Computed values

When MgN2 (I4/mmm) is calculated with PET-OMAD-S (machine-learned potential), the ΔH_f is 0.0 eV per atom.
We ran DFT (PBEsol) on CrP2 (P6/mmm) (remark: not the ground state) and found that its ΔH_f is 0.4 eV per atom.
When PbTa4C4Sn (P3m1) is calculated with AM05 (remark: doubtful: it includes the strain energy of another functional's geometry), the ΔH_f is 0.2 eV per atom.
When CaZnO2 (Cmmm) is calculated with DFT (PBEsol), the ΔH_f is -2.1 eV per atom.
When TaMoN (P4/nmm) is calculated with DFT (PBEsol), the ΔH_f is -0.9 eV per atom.
When Al8Co2MgCa (Cmmm) is calculated with r2SCAN meta-GGA (remark: doubtful: it includes the strain energy of another functional's geometry), the ΔH_f is -0.3 eV per atom.
We ran SevenNet-l3i5 (machine-learned potential) on Hf2NbSr3O9 (P4/mmm) and found that its ΔH_f is -3.2 eV per atom.
When SrZrO3 (Imma) is calculated with DFT (PBE), the ΔH_f is -3.3 eV per atom. In experiments on SrZrO3 (Pnma), the formation enthalpy is -422.6 kcal/mol, or -3.665 eV/atom (298 K).